Calculated properties

compound; symmetry; system; method; result
In2 Sn1 Te3; Immm, no. 71; spin-orbit: if heavy; Eliashberg theory (on r²SCAN's linear response, with PBEsol's spin-orbit correction); "superconducting temperature by isotropic Eliashberg theory 5.7 K; superconducting temperature by anisotropic Eliashberg theory in r2SCAN, with any correction for spin-orbit coupling 5.9 K; electron-phonon coupling λ 1.01; logarithmic mean energy of the phonons that couple in r2SCAN, with any correction for spin-orbit coupling 8.1 meV; Sommerfeld coefficient γ in r2SCAN, with any correction for spin-orbit coupling 14.58 mJ/(mol K²); London penetration depth without defects in r2SCAN, with any correction for spin-orbit coupling 59 nm"
antiperovskite Sc3InN; Pm-3m; -; isotropic Eliashberg theory in r²SCAN; superconducting temperature by isotropic Eliashberg theory 0.0 K
Pd2GeAs; Pmn21; -; isotropic Eliashberg theory in r²SCAN; superconducting temperature by isotropic Eliashberg theory 1.6 K
La2 Mg2 Y1; R-3m, no. 166; -; isotropic Eliashberg theory in PBEsol; superconducting temperature by isotropic Eliashberg theory 0.5 K
H3 Li2 Pd2; P4/mmm, no. 123; -; isotropic Eliashberg theory in PBEsol; superconducting temperature by isotropic Eliashberg theory 1.3 K
In3 S4; C2/m, no. 12; -; isotropic Eliashberg theory in PBEsol; superconducting temperature by isotropic Eliashberg theory 0.7 K
Be1 Ni1 Si1; F-43m, no. 216; -; isotropic Eliashberg theory in r²SCAN; superconducting temperature by isotropic Eliashberg theory 10.4 K
N1 Nb1 Zr1; P4/mmm, no. 123; spin-orbit: if heavy; isotropic Eliashberg theory in r²SCAN; superconducting temperature by isotropic Eliashberg theory 4.9 K